Calculated properties

When the reaction Hf(Me2amd)3* + Cl* → Hf vacancy + HfCl(Me2amd)3(g) (Me2amd = N,N'-dimethylacetamidinate) at a top Hf atom (originally bonded to 4 O and 3 Cl) on Cl-covered monoclinic HfO2(-111), 9.2 Cl atoms/nm² (1.31 nm² cell) is calculated with RPBE//r2SCAN+rVV10 (remark: not checked against measurements; includes the strain of a crowded layer; may include a rearrangement of the surface), the etch product desorption energy is -0.57 eV. We ran HSE06-D3(BJ)//r2SCAN+rVV10 on the reaction Al(HCOO)2* + F* → Al vacancy + AlF(HCOO)2(g) at a top Al atom (originally bonded to 5 F) on amorphous AlF3 (1.39 nm² cell) (remark: not checked against measurements; a state may be metastable; one site of one small amorphous model) and found that its etch product desorption energy is 3.83 eV. When the reaction Al(TMEDA)* + 3 F* → Al vacancy + AlF3(TMEDA)(g) (TMEDA = tetramethylethylenediamine) at a top Al atom (originally bonded to 3 F and 3 O) on fluorinated α-Al2O3(0001), with 10.2 F per nm² (in a rebuilt form of the surface, 1.37 nm² cell) is calculated with ωB97M-V//r2SCAN+rVV10 (remark: not checked against measurements; the starting site has a lower form; the surface has many rebuilt forms, and lower ones may exist), the etch product desorption energy is 5.02 eV.